First-principles data

## C<sub>14</sub>H<sub>10</sub>N<sub>4</sub>O<sub>4</sub> [#2]
r2SCAN+rVV10 shifted to the HSE06 gap results
refractive index at 589 nm in a direction 30° from the a axis: 1.47
RI at 589 nm (28° from the c axis): 1.83
refractive index at 589 nm in a direction 32° from the b axis: 1.98

## SrZrP<sub>2</sub>O<sub>8</sub> [#164]
r2SCAN meta-GGA results
bulk modulus B: 78 GPa

## PaMnCu<sub>2</sub>O<sub>6</sub> [#1]
r2SCAN+U results
volume: 11.7 Å³ per atom

## InZn<sub>3</sub> [#63]
r2SCAN meta-GGA results
calculated electronic band gap: 0.00 eV

## ZnPt<sub>2</sub>Zr<sub>2</sub> [#127]
r2SCAN meta-GGA results
reflectivity at 450 nm: 48 %
reflectivity at 550 nm: 52 %
reflectivity at 633 nm: 50 %
reflectivity at 650 nm: 52 %

## Au<sub>5</sub>PdSr<sub>6</sub> [#65]
r2SCAN meta-GGA results
⟨V<sub>Bader</sub>⟩(Sr): 19.4 Å³
⟨V<sub>Bader</sub>⟩(Pd): 33.5 Å³
⟨V<sub>Bader</sub>⟩(Au): 35.3 Å³

## La<sub>4</sub>Si<sub>4</sub>I<sub>3</sub> [#12]
r2SCAN+rVV10 results
shear elastic modulus: 25.1 GPa
Young's modulus E: 64.0 GPa
Poisson ratio (ν): 0.27
theoretical density: 5.36 g cm⁻³
bulk modulus of elasticity: 47.1 GPa
universal anisotropy index A^U: 0.37

## VZnFrP<sub>6</sub>O<sub>18</sub> [#1]
r2SCAN+U results
number of electrons in occupied 3d states per Zn atom: 10
centroid of the occupied Zn 3d PDOS (E<sub>VBM</sub> = 0): -4.01 eV
number of electrons in occupied 3d states per V atom: 3.0
centroid of the occupied V 3d PDOS (E<sub>VBM</sub> = 0): -2.14 eV
number of electrons in occupied 3p states per P atom: 1.0
centroid of the occupied P 3p PDOS (E<sub>VBM</sub> = 0): -6.61 eV